| formula | case | functional | remark | ¹¹⁵In NMR quadrupolar coupling parameter C_Q [MHz] |
|---|---|---|---|---|
| amorphous In-Zn-O with In:Zn = 2:1 | In atom (bonded to 5 O; 3.78 Å from the defect) at interstitial H (charge -1; as H on metal; nearest metals Zn at 1.6 Å, Zn at 1.7 Å, In at 2.9 Å, In at 3.3 Å and Zn at 3.6 Å) | HSE06 on r²SCAN geometries | such values missed their lab check, which had only other elements; a learned potential made the glass; usually not the lowest form at this charge; includes a lasting rearrangement of the glass | 162 |
| amorphous In-Ga oxide (In:Ga = 2:1) | In atom (bonded to 7 O; to 6 O without the defect; 2.78 Å from the defect) at interstitial H (charge -1; as a hydroxyl; nearest metals In at 2.6 Å, In at 2.8 Å, In at 2.8 Å, In at 2.8 Å and Ga at 2.8 Å) | LAK on r²SCAN geometries | such values missed their lab check, which had only other elements; a learned potential made the glass; metals trap two of the electrons, and in HSE06 such forms are almost never as stable as charge +1; includes a lasting rearrangement of the glass | 257 |
| amorphous In-Zn-O with In:Zn = 5:1 | In atom (bonded to 6 O at 2.14 to 2.46 Å), pristine, quenched model 4 | LAK on r²SCAN geometries | such values missed their lab check, which had only other elements; a learned potential made the glass | -62 |